Simulation summary

HSE06@PBE gives AlGaN$_{2}$ (Pmn2$_{1}$, No. 31) (m/n superlattice, m = 2, n = 2) a theoretical bandgap of 3.8 eV. Measurements on CaCl2 (Pnnm) find a band gap of 10.5 eV (single crystal, XPS and quantum yield). HSE06@PBE predicts that CaCl$_{2}$ (Fm$\bar{3}$m, No. 225) has a theoretical bandgap of 6.4 eV. hybrid DFT (HSE06) predicts that a nanosheet of MoSeTe (bilayer, parallel stacking, Se over Te) has a theoretical bandgap of 1.2 eV. DFT-LDA gives a sheet of Bi2S3 (two layers, turned 180°, S over Bi) a theoretical bandgap of 0.7 eV. GLLB-SC predicts that MgZnCd$_{2}$Te$_{4}$ (P$\bar{4}$m2, No. 115) (m/n superlattice, m = 2, n = 2) has a theoretical bandgap of 2.1 eV. hybrid DFT (HSE06) gives HfTiSe2Te2 (P3m1) a theoretical bandgap of 0.0 eV. PBEsol+D3(BJ) predicts that a nanosheet of GaSe (2L, θ = 180°, Se atop Ga) has a theoretical bandgap of 1.4 eV. WC predicts that TiTaN (Cmmm) has a theoretical bandgap of 0.0 eV.